CaCu2S2 (calcium copper sulfide) (No. 141)
functional: DD-r2SCANH with spin-orbit coupling
theoretical bandgap: 3.00 eV